DFT results

The (100) surface of MgNi2P2 (space group I4/mmm) (11.5 Å film) was studied in LDA, where its work function equals 4.66 eV.
Within r2SCAN, the (110) facet of N2 Y1 Zr1 (space group P4/mmm, #123) (4.7 Å film) (remark: doubtful) is found to have a work function of 2.45 eV.
Within r2SCAN+SOC, the (010) facet of Au2 Pd1 Sn4 (space group C2/m, #12) (6.3 Å film) is found to have a work function of 4.45 eV.
The (110) surface of TiNbC2 (space group P4/mmm) (4.4 Å film) was studied in PBEsol, where its work function equals 3.64 eV.
The (10-10) surface of Nb3W2Mo4 (space group P-3m1) (7.8 Å film) was studied in r2SCAN, where its work function equals 3.96 eV.
The (10-10) surface of CaIrSn (space group P-62m) (18.6 Å film) was studied in HSE06, where its work function equals 2.95 eV.
Within r2SCAN, the (101) facet of Ag1 Cu1 Ga4 (space group P4/mmm, #123) (13.7 Å film) (remark: doubtful: the cells may differ in a second way, such as a distortion that only some of them made, so their differences needn't come from the stated change) is found to have a work function of 4.32 eV.
Within HISS+SOC, a (100) film of Ba1 Pd1 Sn3 (about 10 Å thick) is found to have a work function of 3.92 eV.
The (11-20) facet of N3 Sc1 Y2 (space group P-3m1, #164) (5.0 Å film) was studied in PBEsol (remark: doubtful), where its work function equals 2.99 eV.
A (110) film of Zr3Fe2Rh (about 9 Å thick ({110} on the underlying cubic axes), with Ni for the outermost Fe) was studied in r2SCAN (remark: doubtful), where its work function equals 3.78 eV.
The (100) facet of Ba1 Ge2 Mn2 (space group I4/mmm, #139) (6.0 Å film) was studied in SOGGA, where its work function equals 3.33 eV.
The (010) facet of Au1 Ba2 Cu1 (space group Amm2, #38) (11.3 Å film) was studied in AM05, where its work function equals 1.54 eV.